c-In₂O₃, Ir incorporated on the In sublattice, In site surrounded by 6 O atoms averaging 2.18 Å away, m_tot(q = +3) = 3 μB, m_tot(q = +2) = 2 μB by HSE06 → mass-weighted atomic displacement between the relaxed +3 and +2 charge states 1.79 amu^½ Å, maximum ionic displacement between the +3 and +2 charge states 0.11 angstrom
alpha-Al2O3 in R-3c, Bi on Al's site, net spin 0 μB at charge 0 and 1 μB at charge -1 by r2SCAN → mass-weighted atomic displacement between the relaxed 0 and -1 charge states 3.57 amu^½ Å, maximum ionic displacement between the 0 and -1 charge states 0.22 angstrom
C in No. 227, Al-vacancy complex, spin state with total moment 2 μB for defect charge -1 and 1 μB for defect charge -2 by r2SCAN → mass-weighted atomic displacement between the relaxed -1 and -2 charge states 0.17 amu^½ Å, maximum ionic displacement between the -1 and -2 charge states 0.02 angstrom
wurtzite AlN in P63mc, C on N's site next to a vacancy of Al, net spin 1 μB at charge -1 and 0 μB at charge -2 by r2SCAN (remark: one charge is never the lowest (negative U)) → mass-weighted atomic displacement between the relaxed -1 and -2 charge states 0.90 amu^½ Å, maximum ionic displacement between the -1 and -2 charge states 0.10 angstrom
4H-SiC in No. 186, Si-on-C antisite defect adjacent to Mg incorporated on the Si sublattice, h site of Si, k site of C, net magnetization 1 μB in the +1 charge state and 0 μB in the 0 charge state, 0 charge state in a metastable structure by DD-r2SCAN (remark: it has rearranged away from the named sites; one charge is never the lowest (negative U)) → mass-weighted atomic displacement between the relaxed +1 and 0 charge states 3.19 amu^½ Å, maximum ionic displacement between the +1 and 0 charge states 0.44 angstrom
β-Si₃N₄ in No. 176, H in an interstitial position adjacent to Ge incorporated on the Si sublattice, spin state with total moment 0 μB for defect charge +1 and 1 μB for defect charge 0 by DD-r2SCAN (remark: it has rearranged away from the named sites; one charge is never the lowest (negative U)) → mass-weighted atomic displacement between the relaxed +1 and 0 charge states 11.34 amu^½ Å, maximum ionic displacement between the +1 and 0 charge states 1.42 angstrom
diamond cubic Si, Te substitutional adjacent to a Bi substitutional, spin state with total moment 1 μB for defect charge +2 and 0 μB for defect charge +1 by HSE06 (remark: one charge is never the lowest (negative U); it has rearranged away from the named sites; the pair isn't bound at some charges) → mass-weighted atomic displacement between the relaxed +2 and +1 charge states 9.40 amu^½ Å, maximum ionic displacement between the +2 and +1 charge states 0.62 angstrom
α-quartz SiO2 in P3221, B on Si's site next to interstitial Cu, net spin 0 μB at charge 0 and 1 μB at charge -1 by r2SCAN (remark: one charge is never the lowest (negative U)) → mass-weighted atomic displacement between the relaxed 0 and -1 charge states 5.56 amu^½ Å, maximum ionic displacement between the 0 and -1 charge states 0.53 angstrom
B1 N1 in No. 216, vacant N site, spin state with total moment 1 μB for defect charge 0 and 0 μB for defect charge -1 by r2SCAN → mass-weighted atomic displacement between the relaxed 0 and -1 charge states 1.68 amu^½ Å, maximum ionic displacement between the 0 and -1 charge states 0.23 angstrom
o-HfO₂ in No. 29, C incorporated on the O sublattice, at the O site with 3 Hf neighbors (average distance 2.10 Å), spin moment 1 μB in the +1 charge state and 0 μB in the 0 charge state, with the +1 charge state in a metastable structure by r2SCAN → mass-weighted atomic displacement between the relaxed +1 and 0 charge states 2.98 amu^½ Å, maximum ionic displacement between the +1 and 0 charge states 0.14 angstrom
zinc blende InP in No. 216, Tc incorporated on the In sublattice, spin state with total moment 2 μB for defect charge +2 and 1 μB for defect charge +1 by DD-r2SCAN → mass-weighted atomic displacement between the relaxed +2 and +1 charge states 1.41 amu^½ Å, maximum ionic displacement between the +2 and +1 charge states 0.04 angstrom
InGaZnO4 in P2/m, Li on Zn's site next to N on O's site, with its cations ordered, on the O site with 2 Ga + 2 Zn neighbours at a mean 2.03 Å, net spin 2 μB at charge +2 and 1 μB at charge +1, in a metastable form at charge +2 by HSE06 (remark: one charge is never the lowest (negative U)) → mass-weighted atomic displacement between the relaxed +2 and +1 charge states 4.40 amu^½ Å, maximum ionic displacement between the +2 and +1 charge states 0.35 angstrom
zinc blende GaAs in No. 216, vacant As site adjacent to N incorporated on the As sublattice, spin state with total moment 0 μB for defect charge +3 and 1 μB for defect charge +2 by DD-r2SCAN (remark: one charge is never the lowest (negative U)) → mass-weighted atomic displacement between the relaxed +3 and +2 charge states 4.89 amu^½ Å, maximum ionic displacement between the +3 and +2 charge states 0.34 angstrom
interstitial O near the interface of amorphous HfO2 on amorphous In3GaZn2O8, 5.4 Å into the amorphous In3GaZn2O8 from interface 2, bonded to 2 O at charge +2, bonded to 2 In + 1 Zn at charge -2 by HSE06 (remark: one site in one model; a metastable level; the glass itself may hold the carrier; its depth differs with its charge; this method missed its lab check; includes rebonding) → ΔQ between the relaxed geometries of charge states +2 and +1 11.9 amu^½ Å
β-Ga₂O₃, vacant O site adjacent to Ca incorporated on the Ga sublattice, O site: 3-fold Ga coordination, mean distance 1.91 Å, Ga site: 6-fold O coordination, mean distance 2.00 Å, net moment 1 μB (q = 0) and 0 μB (q = -1), metastable geometry for q = -1 by r2SCAN (remark: one charge is never the lowest (negative U)) → mass-weighted atomic displacement between the relaxed 0 and -1 charge states 4.29 amu^½ Å, maximum ionic displacement between the 0 and -1 charge states 0.33 angstrom
rhombohedral LaAlO₃, Sb incorporated on the Al sublattice, spin state with total moment 1 μB for defect charge +1 and 0 μB for defect charge 0 by r2SCAN (remark: one charge is never the lowest (negative U)) → mass-weighted atomic displacement between the relaxed +1 and 0 charge states 4.73 amu^½ Å, maximum ionic displacement between the +1 and 0 charge states 0.46 angstrom
wurtzite GaN, H in an interstitial position adjacent to S incorporated on the N sublattice, M_tot = 1 μ_B at q = +1, M_tot = 0 μ_B at q = 0, metastable state at q = +1 by HSE06 (remark: one charge is never the lowest (negative U); the pair isn't bound at some charges) → mass-weighted atomic displacement between the relaxed +1 and 0 charge states 1.85 amu^½ Å, maximum ionic displacement between the +1 and 0 charge states 0.23 angstrom
zircon (ZrSiO₄), N incorporated on the O sublattice, spin state with total moment 1 μB for defect charge 0 and 0 μB for defect charge -1 by r2SCAN → mass-weighted atomic displacement between the relaxed 0 and -1 charge states 1.99 amu^½ Å, maximum ionic displacement between the 0 and -1 charge states 0.14 angstrom
zinc-blende GaP in F-43m, Pt on Ga's site, net spin 2 μB at charge +1 and 3 μB at charge 0 by HSE06 (remark: the spin is unsure) → mass-weighted atomic displacement between the relaxed +1 and 0 charge states 1.72 amu^½ Å, maximum ionic displacement between the +1 and 0 charge states 0.09 angstrom
interstitial C near the interface of Al2O3 on 4H-SiC(0001), 0.6 Å into the amorphous Al2O3 from interface 2, the C face, (000-1), of 4H-SiC against Al2O3, bonded to 1 C + 1 O at charge +2, bonded to 1 Al + 1 C + 1 O at charge -4 by HSE06 (remark: one site in one model; a metastable level; includes a wider rearrangement of the stack; not converged with the cell's size; this method missed its lab check; includes rebonding) → ΔQ between the relaxed geometries of charge states -1 and -2 21.1 amu^½ Å
rutile SnO₂, Au incorporated on the Sn sublattice, spin state with total moment 1 μB for defect charge 0 and 2 μB for defect charge -1 by HISS (remark: the spin is unsure) → mass-weighted atomic displacement between the relaxed 0 and -1 charge states 1.83 amu^½ Å, maximum ionic displacement between the 0 and -1 charge states 0.15 angstrom
interstitial O near the a-SiO₂/a-InGaZnO₄ interface (model 2), 6.3 Å into the amorphous InGaZnO4 from interface 2, bonded to 1 Ga + 1 In + 1 Zn at charge +2, bonded to 1 Ga + 1 In + 1 Zn at charge -2 by HSE06 (remark: one site in one model; a metastable level; the glass itself may hold the carrier; the defect moves or rebonds away from this site; its depth differs with its charge; this method missed its lab check; includes rebonding) → ΔQ between the relaxed geometries of charge states 0 and -1 24.4 amu^½ Å
interstitial H near the interface of ZrO₂/SiO₂ on Si(001), interface 2, first SiO₂/ZrO₂ contact, site 2.4 Å inside a-ZrO₂, coordinated by 1 O at q = +1, by 2 Zr at q = -1 by HSE06 (remark: one site in one model; not converged with the cell's size; this method missed its lab check; includes rebonding) → ΔQ between the relaxed geometries of charge states +1 and -1 17.4 amu^½ Å